## SiHCl$_{3}$ at 300 °C
B3LYP-D3(BJ) saddle energies with OrbMol vibrations in transition-state theory results
log₁₀ of the selectivity S for oxide: -4.30

## B(OMe)2(N1CC1), 450 °C
B3LYP-D3(BJ) saddle energies with OrbMol vibrations in transition-state theory results
log₁₀ of the selectivity S for oxide: 2.94